At the PBEsol on r2SCAN geometries level, solute V atoms in Ni2Al3 (space group P-3m1) (rich limits set by the pure elements or spontaneous vacancies, ignoring other compounds) (remark: the same calculation in r2SCAN missed its lab check; this route is in doubt) shows an equilibrium activation energy of diffusion by Ni vacancies, from its most stable site (Ni-rich) of 6.04 eV, an equilibrium activation energy of diffusion by Al vacancies, from its most stable site (Ni-rich) of 2.74 eV, an equilibrium activation energy of diffusion by Ni vacancies, from its most stable site (Al-rich) of 2.12 eV and an equilibrium activation energy of diffusion by Al vacancies, from its most stable site (Al-rich) of 3.99 eV.
At the PBEsol on r2SCAN geometries level, dissolved La in Ni2Si (space group Pnma) (rich limits set by the pure elements or spontaneous vacancies, ignoring other compounds) (remark: the same calculation in r2SCAN missed its lab check; this route is in doubt) shows an equilibrium activation energy of diffusion by Ni vacancies, from its most stable site (Ni-rich) of 4.74 eV and an equilibrium activation energy of diffusion by Ni vacancies, from its most stable site (Si-rich) of 1.17 eV.